First-principles data

the reaction CCHCHCHCHC* → 2 CHCHC* on Ir(111)
functional: optB88-vdW//rev-vdW-DF2
remark: the same calculation in rev-vdW-DF2 missed its lab check
activation energy from the adsorbed reactant: 1.64 eV

amorphous mixed oxide of indium, gallium and zinc in the atomic proportions 4:2:3, O atom (bonded to 3 In and 1 Ga; 2.78 Å from the defect) at an O vacancy holding two H (charge +2; as one H on metal and a hydroxyl; the missing O was bonded to 3 In and 1 Zn; nearest metals In at 2.0 Å, Zn at 2.1 Å, In at 2.3 Å, In at 2.7 Å and Ga at 3.1 Å)
functional: r²SCAN
remark: such values missed their lab check; a learned potential made the glass
NQCC C_Q for ¹⁷O: 2.20 MHz
EFG asymmetry parameter η: 0.73

InGaZnO4 in the amorphous state, O atom (bonded to 2 Ga and 1 Zn; 2.82 Å from the defect) (the higher in coupling of 2 such) at an O vacancy holding one H (charge -1; as H on metal; the missing O was bonded to 2 Ga and 1 Zn; nearest metals Ga at 1.6 Å, Zn at 1.6 Å, Ga at 1.9 Å, Zn at 3.6 Å and Ga at 3.8 Å)
functional: HSE06 on r²SCAN geometries
remark: such values missed their lab check; a learned potential made the glass; metals trap two of the electrons, and in HSE06 such forms are almost never as stable as charge +1; includes a lasting rearrangement of the glass
NQCC C_Q for ¹⁷O: 5.11 MHz

Pt(111) slab, initially bare, with Cl surface coverage of 11.2 atoms per square nanometre, reaction 1/2 Cl2(g) → Cl(surface), 0.80 nm² cell
functional: RPBE//r²SCAN+rVV10
remark: r2SCAN+rVV10 missed its lab check; a rebuilt layer, which a real surface needn't reach; r2SCAN+rVV10's magnetism here may be an artefact
mean energy change of the reaction on going from zero to this coverage: -0.68 eV
avg. reaction energy, initial coverage 7.5 nm⁻², final coverage as stated: -0.55 eV

single gas-phase pair of neutral N and Ta atoms, lowest electronic state found, the interaction energy over the bare nuclei's repulsion
functional: scalar-relativistic r²SCAN
remark: not checked against measurements; lacks spin-orbit coupling, which matters here
screening function φ(1.4 Å): -0.000590
screening function φ(1.5 Å): -0.00110

decomposition of surface-bound MoF5 to surface-bound MoF4 and fluorine adatom on Mo(321)
functional: harmonic transition-state theory on r²SCAN+rVV10//rev-vdW-DF2
remark: the same calculation in rev-vdW-DF2 missed its lab check on barriers; it probably has a faster way to split
log10 k_fwd (s⁻¹) at 200 °C: 12.5
log10 k_fwd (s⁻¹) at 300 °C: 12.5
log10 k_fwd (s⁻¹) at 400 °C: 12.5
log10 k_b (s⁻¹ per site, unit coverages) at 300 °C: -1.4
log10 of the fraction of gas-phase collisions with the surface that lead to reaction at 300 °C: 0.0

amorphous SiO2 with a surface OH density of 4.1 nm⁻², band of the wag of CH2 bonded to C and N (2 modes per cell) at the reacting site after the step O-H* + O-Hf(NEtMe)3* → (O)2Hf(NEtMe)2* + HNEtMe (earlier: Hf(NEtMe)4 binds at O-H and loses NEtMe as HNEtMe), 1.5 nm² cell
functional: r²SCAN+rVV10
remark: not checked against measurements; one small patch, and a learned potential made the glass; the product may have lower forms
infrared intensity per cell for polarization perpendicular to the surface: 7.2 km/mol

decomposition of adsorbed Co(CO)(NO) to adsorbed Co(NO) and adsorbed CO on Co/Si-terminated CoSi2(110)
functional: RPBE//rev-vdW-DF2
remark: this method puts whole depositions too far uphill
Δ_rE for separately adsorbed species: -0.69 eV